First-principles data

According to hybrid DFT (HSE06), Al<sub>4</sub>Te<sub>3</sub>Se<sub>3</sub> in Cm, No. 8 has a calculated band gap E<sub>g</sub> of 2.98 eV.

According to HSE06+D3, AlGaTe<sub>2</sub> in Cm, No. 8 (+3% biaxial strain in the (001) plane) has a calculated min. direct gap of 1.120 eV, a harmonic average of the effective mass of holes over crystal directions of 0.313 m_e, an E<sub>strain</sub> of 13.68 meV atom⁻¹ and a mean in-plane stress (negative in compression) of 2.313 GPa.

According to DFT (r2SCAN), Ag<sub>2</sub>SiTe<sub>3</sub> in Cm, No. 8 (+2.25% shear strain between [100] and [010]) has a ⟨d<sub>NN</sub>⟩ of 2.598 Å, a shortest Te–X distance (X in the first shell) of 2.473 Å and a d<sub>max</sub> from Te to its first coordination shell of 2.974 Å.

At the DFT (PBEsol) level, ScTaN<sub>2</sub>O in P4mm, No. 99 (at 10 GPa) shows a V/N of 12.3 Å3/atom.

At the DFT (r2SCAN) level, Ni<sub>2</sub>CdZn<sub>2</sub>Se<sub>5</sub> in I-4m2, No. 119 shows a formation energy per atom of -0.52 eV/atom.

According to hybrid DFT (HSE06), Pd<sub>5</sub>AuSb<sub>3</sub> in P6<sub>3</sub>/mcm, No. 193 (at 2.5 GPa) has a calculated band gap E<sub>g</sub> of 0.00 eV.

At the LC-ωPBE level, Ag2TeCl6 in R-3 (-1% biaxial strain in the (11-20) plane) shows a calculated band gap E<sub>g</sub> of 8.04 eV.

At the PET-OMAD-S (machine-learned potential) level, Hf<sub>3</sub>Ga<sub>3</sub>Al<sub>2</sub> in Pmmm, No. 47 (on the lattice of Ti3Ga3Al2) shows a bulk modulus B<sub>0</sub> of 177 GPa.